We ran PBE with spin-orbit coupling, by independent particles and with the shift to HSE06's gap, where absorption reaches 1 per μm on NaLuO2 (I4_1/amd, tetragonal) (gap: HSE06, wavelength: 589, thickness: 500) and found that its photon energy at which absorption reaches 1 per μm with spin-orbit coupling is 5.74 eV.